crystal	system	method	remark	ΔG of reaction (25 °C) [kJ mol⁻¹]
reaction SiF(SiH₃)₃ + HOCl → HCl + SiF(SiH₃)₂(OSiH₃) in aqueous solution	solutes in molecular (undissociated) form, 1 M in pure water, implicit solvation only	PBE0-D3(BJ)/SMD//B3LYP-D4	checked against only a few measurements	-406.9
aqueous reaction H3PO4 + Y(OH)2(OYF2(H2O))(H2O) → YF2(OP(O)(OH)2)(H2O) + Y(OH)3(H2O)	solutes in molecular (undissociated) form, 1 M in pure water, implicit solvation only	DLPNO-CCSD(T)/CBS//B3LYP-D4 plus ωB97M-V/SMD solvation	checked against only a few measurements	-27.0